SmH3 [#139], temperature: 600, doping: 20
functional: a relaxation time of 10 fs in r²SCAN with spin-orbit coupling
(S²σ)_max for electron doping (CRTA, τ = 10 fs, T = 600 K): 58.0 μW/(cm K²)
(S²σ)_max for hole doping (CRTA, τ = 10 fs, T = 600 K): 22.8 μW/(cm K²)

HfS2 [#166], temperature: 600, doping: 21
functional: a relaxation time of 10 fs in r²SCAN with spin-orbit coupling
(S²σ)_max for electron doping (CRTA, τ = 10 fs, T = 600 K): 42.6 μW/(cm K²)
(S²σ)_max for hole doping (CRTA, τ = 10 fs, T = 600 K): 35.8 μW/(cm K²)

CuH [P63mc]
functional: Boltzmann transport at a constant relaxation time (r²SCAN's bands fitted to HSE06's, with spin-orbit coupling)
(S²σ)_max for electron doping (CRTA, τ = 10 fs, T = 600 K): 25.5 μW/(cm K²)
best-axis power factor S²σ at optimal electron doping at 600 K for a relaxation time of 10 fs: 63.1 μW/(cm K²)
(S²σ)_max for hole doping (CRTA, τ = 10 fs, T = 600 K): 63.2 μW/(cm K²)
peak thermoelectric power factor (PF) for holes along the most favourable axis at 600 K with a constant relaxation time of 10 fs: 86.9 μW/(cm K²)
electron conductivity effective mass m*c (n = 10²⁰ cm⁻³, T = 600 K): 0.37 m₀
n-type Seebeck coefficient S (CRTA, n = 10²⁰ cm⁻³, T = 600 K): -178 uV/K

Cs3NbSe2S2 [Fmm2]
functional: Boltzmann transport at a constant relaxation time (r²SCAN's bands fitted to HSE06's, with spin-orbit coupling)
(S²σ)_max for electron doping (CRTA, τ = 10 fs, T = 600 K): 17.7 μW/(cm K²)
best-axis power factor S²σ at optimal electron doping at 600 K for a relaxation time of 10 fs: 21.1 μW/(cm K²)
(S²σ)_max for hole doping (CRTA, τ = 10 fs, T = 600 K): 4.5 μW/(cm K²)
peak thermoelectric power factor (PF) for holes along the most favourable axis at 600 K with a constant relaxation time of 10 fs: 5.3 μW/(cm K²)
electron conductivity effective mass at n = 10²¹ cm⁻³ and 600 K: 1.59 m₀
n-type Seebeck coefficient S (CRTA, n = 10²¹ cm⁻³, T = 600 K): -95 uV/K

SnS2 [#194], temperature: 600, doping: 20
functional: a relaxation time of 10 fs in r²SCAN with spin-orbit coupling
(S²σ)_max for electron doping (CRTA, τ = 10 fs, T = 600 K): 33.2 μW/(cm K²)
(S²σ)_max for hole doping (CRTA, τ = 10 fs, T = 600 K): 103.0 μW/(cm K²)

rhombohedral Sb2Te3 [R-3m], temperature: 600, doping: 21
functional: a relaxation time of 10 fs in r²SCAN with spin-orbit coupling
(S²σ)_max for electron doping (CRTA, τ = 10 fs, T = 600 K): 55.9 μW/(cm K²)
(S²σ)_max for hole doping (CRTA, τ = 10 fs, T = 600 K): 51.4 μW/(cm K²)

Ba2ZnCl6 [#225], temperature: 600, doping: 21
functional: a relaxation time of 10 fs in r²SCAN
(S²σ)_max for electron doping (CRTA, τ = 10 fs, T = 600 K): 16.2 μW/(cm K²)
(S²σ)_max for hole doping (CRTA, τ = 10 fs, T = 600 K): 36.0 μW/(cm K²)

tetradymite-type Sb2Te2Se [#166], temperature: 600, doping: 20
functional: r²SCAN with spin-orbit coupling
(S²σ)_max for electron doping (CRTA, τ = 10 fs, T = 600 K): 48.3 μW/(cm K²)
hole m*_cond at p = 10²⁰ cm⁻³ and 600 K: 0.20 m₀
(S²σ)_max for hole doping (CRTA, τ = 10 fs, T = 600 K): 55.4 μW/(cm K²)
peak thermoelectric power factor (PF) for holes along the most favourable axis at 600 K with a constant relaxation time of 10 fs: 61.6 μW/(cm K²)